DFT results

Crystal  Case  Theory  Remark  Result
aqueous cleavage of the Si-C bond of Si(OH)3-CH2SiH3 (a cluster model of SiC or SiCO) by water (helped by NH3)  associative attack at 1 molar etchant, with 3 more water molecules included explicitly  ωB97M-V/C-PCM//B3LYP-D4  this method missed its lab check  Δ‡G at 25 °C (greatest increase from the reactants or any preceding local minimum) 135.5 kJ mol⁻¹; log10 of the Eyring rate constant per bond (s⁻¹) at 25 °C and 1 M etchant -10.9
the aqueous cleavage of the Si-N bond of SiH(OH)2-NHSiH3 (a cluster model of silicon nitride) by HF with H3O⁺  3 further explicit waters, etchant at 1 mol/L, its parts already together, associative path  ωB97M-V/C-PCM//B3LYP-D4  this method missed its lab check; ωB97M-V's Si-N barriers are far below those from measured etch rates  Δ‡G at 25 °C (greatest increase from the reactants or any preceding local minimum) 21.0 kJ mol⁻¹; per-bond log10 TST rate (rate in s⁻¹) for 1 M preassociated etchant at T = 25 °C 9.1
Si-N bond-breaking reaction in wet etching of silicon nitride by aqueous HF plus H3O⁺ (cluster model SiF3-NH2)  associative mechanism, 3 additional explicit waters, preformed etchant complex at 1 mol/L  ωB97M-V/SMD//B3LYP-D4  this method missed its lab check; ωB97M-V's Si-N barriers are far below those from measured etch rates  Δ‡G at 25 °C (greatest increase from the reactants or any preceding local minimum) 73.0 kJ mol⁻¹; per-bond log10 TST rate (rate in s⁻¹) for 1 M preassociated etchant at T = 25 °C 0.0
rupture of the Si–N linkage upon H2PO4⁻ attack on Si(OH)3–NHSiH3 (a molecular model of silicon nitride) in aqueous media  associative attack at 1 molar etchant, with 3 more water molecules included explicitly  ωB97M-V/C-PCM//B3LYP-D4  this method missed its lab check; ωB97M-V's Si-N barriers are far below those from measured etch rates  Δ‡G at 25 °C (greatest increase from the reactants or any preceding local minimum) 63.4 kJ mol⁻¹; log10 of the Eyring rate constant per bond (s⁻¹) at 25 °C and 1 M etchant 1.7
neutral aqueous hydrolysis of GeH(SiH3)F–SiH3 (a cluster mimicking SiGe) at the Ge–Si bond  associative mechanism, in pure water, 3 extra water molecules treated explicitly  ωB97M-V/C-PCM//B3LYP-D4  this method missed its lab check; ωB97M-V's barriers for Ge and SiGe are far above those from measured etch rates  Δ‡G at 25 °C (greatest increase from the reactants or any preceding local minimum) 177.4 kJ mol⁻¹; log10 of the pseudo-first-order Eyring rate constant per bond in s⁻¹ at 25 °C in pure water -18.3
Si–C cleavage reaction of Si(CH2SiH3)(OH)2-CH2SiH3 (a cluster modeling SiC or SiCO) with HF in water  explicit solvation by 3 further H2O, 1 mol dm⁻³ etchant, direct mechanism involving no adduct, as an alternative to the lowest route found  LC-ωPBE-D3(BJ)/SMD//B3LYP-D4  this method missed its lab check; rough, as a constrained structure stands in for a saddle  Δ‡G at 25 °C (greatest increase from the reactants or any preceding local minimum) 171.5 kJ mol⁻¹
aqueous Si-Ge scission with OH⁻ as the etching species (SiH2(OH)-Ge(SiH3)3 cluster for SiGe)  extra explicit H2O: 3, etchant: 1 mol/L, pathway: direct, no adduct  LC-ωPBE-D3(BJ)/SMD//B3LYP-D4  this method missed its lab check; ωB97M-V's barriers for Ge and SiGe are far above those from measured etch rates  Δ‡G at 25 °C (greatest increase from the reactants or any preceding local minimum) 65.5 kJ mol⁻¹; log10 of the Eyring rate constant per bond (s⁻¹) at 25 °C and 1 M etchant 1.3
Si–O bond cleavage in the silicon oxynitride cluster model Si(NHSiH3)(OSiH3)(OH)-OSiH3 by HF together with H3O⁺ in aqueous solution  3 additional explicit water molecules, 1 M preassociated etchant, alternative associative pathway, not the lowest path found  ωB97M-V/SMD//B3LYP-D4  this method missed its lab check  Δ‡G at 25 °C (greatest increase from the reactants or any preceding local minimum) 46.1 kJ mol⁻¹
the aqueous cleavage of the Si-O bond of Si(OSiH3)2(OH)-OSiH3 (a cluster model of SiO2) by H2SO4  3 further explicit waters, etchant at 1 mol/L, its parts already together, associative path  r²SCAN-D4/SMD//B3LYP-D4  this method missed its lab check  Δ‡G at 25 °C (greatest increase from the reactants or any preceding local minimum) 70.1 kJ mol⁻¹; per-bond log10 TST rate (rate in s⁻¹) for 1 M preassociated etchant at T = 25 °C 0.5
breaking of the germanium-germanium bond in GeH2F-GeH3 (a molecular model of germanium) by the HF2⁻ ion in water  explicit solvation by 3 further H2O, 1 mol dm⁻³ etchant, direct mechanism involving no adduct, as an alternative to the lowest route found  ωB97M-V/SMD//B3LYP-D4  this method missed its lab check; ωB97M-V's barriers for Ge and SiGe are far above those from measured etch rates  Δ‡G at 25 °C (greatest increase from the reactants or any preceding local minimum) 133.5 kJ mol⁻¹
aqueous cleavage of the Al-O bond of [Al(OH)3-OSi(OH)3]⁻ (a cluster model of a silicate of Al) by acid hydrolysis with H3O⁺  3 additional explicit water molecules, 1 M etchant, hydrolysis  LC-ωPBE-D3(BJ)/SMD//B3LYP-D4  this method missed its lab check; the metal has fewer neighbors than in many solids, so may react far more easily than its film; the metal may hold too few waters; ωB97M-V's barriers on metals are below measured ones; forms with a further bridge, which can be much lower, were left out  Δ‡G at 25 °C (greatest increase from the reactants or any preceding local minimum) 45.2 kJ mol⁻¹; log10 of the Eyring rate constant per bond (s⁻¹) at 25 °C and 1 M etchant 4.9
H2O2-mediated oxidation of the SiGe model compound SiH(GeH3)2–H at the Si–H bond in water  concerted oxidation pathway, an alternative to the lowest one located, 3 additional explicit waters, etchant concentration 1 mol/L  PBE0-D3(BJ)/SMD//B3LYP-D4  this method missed its lab check; a closed shell was kept, though an open one is lower  Δ‡G at 25 °C (greatest increase from the reactants or any preceding local minimum) 144.1 kJ mol⁻¹